DFT results

Calculations on Zr3ScN in Pm-3m, cubic with DFT-r2SCAN yield a density of states within about 0.4 eV of the Fermi energy of 0.865 states/eV per atom. With HSE12, we obtain for V2Nb3CN4 in P3m1, trigonal a density of states within about 0.4 eV of the Fermi energy of 0.241 states/eV per atom.